DFT results

With HSE, we obtain for neutral antisite W on the Mo sublattice in Mo₂W₃Nb₂ [R3̄m, #166] (28-atom simulation cell, with respect to the elemental phases) (remark: doubtful: it includes the strain energy of another functional's geometry) a formation energy of 0.12 eV. Calculations on neutral N at an interstitial site in Al₅Ti₂ [P1̄, #2] (Al-rich case, periodic cell with 28 atoms) with HSE (remark: doubtful: it includes the strain energy of another functional's geometry) yield a formation energy of -1.54 eV. Calculations on neutral antisite Hf on the Cu sublattice (site 3 of 5) in Cu₁₀HfY [Pmmm, #47] (24-atom simulation cell, with respect to the elemental phases) with MACE-MPA-0 (machine-learned potential) yield a formation energy of 0.85 eV. Calculations on neutral antisite Ru on the Al sublattice (next to 5 Al, 5 Cu and 1 Ru) in Al₅Cu₄Ru [Cm, #8] (30-atom simulation cell, with respect to the elemental phases) with r²SCAN yield a formation energy of 1.75 eV. With GGA-PBEsol, we obtain for a neutral Cu vacancy in Cu₆ScO₈ [Fm3̄m, #225] (30-atom simulation cell, with respect to the elemental phases) a formation energy of 1.87 eV. Calculations on a neutral F vacancy in Rb2ReFCl5 [I4mm] (36-atom cell, from the pure elements) with r²SCAN yield a formation energy of 4.58 eV. With r²SCAN, we obtain for neutral O at an interstitial site in InPd₄La₂Ge₃ [P4̄m2, #115] (30-atom simulation cell, with respect to the elemental phases) a formation energy of -2.72 eV. With HSE, we obtain for a neutral C interstitial in SrCd2Ge2 [I4/mmm] (25-atom cell, from the pure elements) (remark: doubtful: it includes the strain energy of another functional's geometry) a formation energy of 3.14 eV. With r²SCAN, we obtain for the neutral Al self-interstitial in AlIn₃P₂Sb₂ [Fmm2, #42] (32-atom simulation cell, with respect to the elemental phases) a formation energy of 2.33 eV. Calculations on a neutral Ga vacancy (next to 1 P and 3 Sb) in Ga₂In₂PSb₃ [P3m1, #156] (32-atom simulation cell, with respect to the elemental phases) with r²SCAN (remark: doubtful) yield a formation energy of 2.64 eV. With r²SCAN, we obtain for a neutral In vacancy in AlInAg₆ [R3̄, #148] (32-atom simulation cell, with respect to the elemental phases) (remark: doubtful) a formation energy of 1.21 eV. With HSE06+D3(BJ), we obtain for neutral antisite Cl on the Br sublattice (site 1 of 2) in ReCl₂Br₂ [Immm, #71] (30-atom simulation cell, with respect to the elemental phases) (remark: doubtful: it includes the strain energy of another functional's geometry) a formation energy of -0.16 eV. Calculations on neutral antisite Sn on the Ti sublattice (site 2 of 2) in SnTi₄SiN₂ [P6̄m2, #187] (32-atom simulation cell, with respect to the elemental phases) with GGA-PBEsol yield a formation energy of 5.41 eV. Calculations on neutral antisite C on the N sublattice in NbTi₄C₃N₂ [R3̄m, #166] (40-atom simulation cell, with respect to the elemental phases) with PET-OMat-S (machine-learned potential) yield a formation energy of 1.77 eV. With r²SCAN+D3(BJ), we obtain for a neutral Cd vacancy (site 4 of 4) in Cd₂MgS₂Se [Cm, #8] (36-atom simulation cell, with respect to the elemental phases) (remark: doubtful: it includes the strain energy of another functional's geometry) a formation energy of 4.06 eV. Calculations on the neutral Zr self-interstitial in ZrHfC₂ [P3̄m1, #164] (36-atom simulation cell, with respect to the elemental phases) with r²SCAN+SOC (remark: doubtful: it includes the strain energy of another functional's geometry) yield a formation energy of 9.20 eV. Calculations on neutral antisite B on the Ir sublattice in Ir₂Ba₂BGe₂ [C2/m, #12] (28-atom simulation cell, with respect to the elemental phases) with rev-vdW-DF2 (remark: doubtful: it includes the strain energy of another functional's geometry) yield a formation energy of 1.96 eV. Calculations on a neutral H vacancy in CsH [P-6m2] (36-atom cell, Cs-rich) with GGA-PBEsol yield a formation energy of 0.44 eV. Calculations on a neutral Hg vacancy (site 2 of 2) in MgCd2Hg2S5 [Imm2] (30-atom cell, from the pure elements) with GGA-PBEsol (remark: doubtful) yield a formation energy of 2.92 eV. With HSE, we obtain for neutral C at an interstitial site in Ti₃Zr₂HfN₆ [P2/m, #10] (24-atom simulation cell, with respect to the elemental phases) (remark: doubtful: it includes the strain energy of another functional's geometry) a formation energy of 3.26 eV. With MACE-MPA-0 (machine-learned potential), we obtain for a neutral Si vacancy in RhCaSiN [P4/nmm, #129] (32-atom simulation cell, with respect to the elemental phases) a formation energy of 4.95 eV. With r²SCAN, we obtain for a neutral Li vacancy in LiPtIn2 [Fm-3m] (32-atom cell, from the pure elements) (remark: doubtful) a formation energy of 0.37 eV. With vdW-DF-C09, we obtain for a neutral C interstitial in La2AuGa7 [P-4m2] (30-atom cell, from the pure elements) (remark: doubtful: it includes the strain energy of another functional's geometry) a formation energy of 2.48 eV. Calculations on a neutral O vacancy (next to 2 Al and 1 Nb) in AlNbO4 [P2/c] (48-atom cell, from the pure elements) with MACE-MPA-0 (machine-learned potential) yield a formation energy of 3.43 eV. Calculations on the neutral C self-interstitial in CrMo₃Ta₂C₆ [P3m1, #156] (48-atom simulation cell, with respect to the elemental phases) with HSE (remark: doubtful: it includes the strain energy of another functional's geometry) yield a formation energy of -0.42 eV. Calculations on the neutral At self-interstitial in RhSrO₆At [P312, #149] (27-atom simulation cell, with respect to the elemental phases) with HSE (remark: doubtful: it includes the strain energy of another functional's geometry) yield a formation energy of 5.31 eV. Calculations on a neutral In vacancy (site 1 of 2) in Rh4NiZnIn2 [P4/mmm] (32-atom cell, from the pure elements) with r²SCAN yield a formation energy of 3.35 eV. With LDA, we obtain for neutral F at an interstitial site in YLiB₄H₁₆ [P4̄2m, #111] (44-atom simulation cell, with respect to the elemental phases) (remark: doubtful: it includes the strain energy of another functional's geometry) a formation energy of -1.26 eV. With HSE, we obtain for a neutral Al vacancy in AlZn₂AgSc₄ [R3̄m, #166] (32-atom simulation cell, with respect to the elemental phases) (remark: doubtful: it includes the strain energy of another functional's geometry) a formation energy of 2.08 eV. Calculations on a neutral Ag vacancy in ScAgTe2 [R3m] (28-atom cell, from the pure elements) with LDA (remark: doubtful: it includes the strain energy of another functional's geometry) yield a formation energy of 0.24 eV. With GGA-PBEsol, we obtain for a neutral Ni vacancy in Ni₂PdMn [P4/mmm, #123] (32-atom simulation cell, with respect to the elemental phases) a formation energy of 1.77 eV. With r²SCAN, we obtain for neutral antisite La on the Ca sublattice in La₃CaSe₄ [Pm3̄m, #221] (32-atom simulation cell, with respect to the elemental phases) a formation energy of -0.15 eV.